First-principles data

1. Y3Au4 (R-3), neutral N interstitial, 28-atom cell: r2SCAN maximum host-atom displacement 0.303 Å
2. hexagonal RuBr₃ (ruthenium bromide) (P6₃/mcm, hexagonal), neutral Ru self-interstitial, 24-atom simulation cell, +1.2% equibiaxial strain parallel to (0001): rev-vdW-DF2 maximum host-atom displacement 0.152 Å
3. orthorhombic Zr₂CN (Pmmm, orthorhombic), neutral N self-interstitial, 32-atom supercell under +3% (100) biaxial strain ({110} of the parent cubic lattice): PBEsol maximum host-atom displacement 0.582 Å
4. rhombohedral ordered AlP₀.₅As₀.₅ (R3m, rhombohedral), neutral P self-interstitial, 28-atom supercell under +1.2% (0001) biaxial strain ({111} of the parent cubic lattice): PBE maximum host-atom displacement 1.076 Å